Q: What does HSE06+D3(BJ) give for As8SeS5Te6 (Pm)?
A: The theoretical smallest direct gap is 0.741 eV.

Task: estimate the GW (G0W0@r²SCAN) result for BeCd6Se7 (R3).
Answer: theoretical smallest direct gap 1.869 eV